Simulation summary

[DFT-r2SCAN] CaSbF₇ in P4₂/m: density = 2.54 g/cm³, energy above competing phases = 53 meV/atom, cohesive energy = 4.22 eV/atom